First-principles data

TaPd9InGa [I4/mmm]; HSE03 (remark: doubtful: it includes the strain energy of another functional's geometry); energy of mixing from TaPd9Ga2 and TaPd9In2 in the I4/mmm structure 3.365 meV/atom